DFT results

## CoPt2Ni3 [Cm, No. 8], +2.4% (100) biaxial strain
DFT-PBEsol results
longest Pt–X distance (X = first-shell neighbor): 2.708 Å
(100) out-of-plane strain: -3.025 %

## FeCoPt [Imm2, No. 44], -1% uniaxial deformation along [010]
DFT-PBEsol results
longest Pt–X distance (X = first-shell neighbor): 2.640 Å
average transverse strain: 0.422 %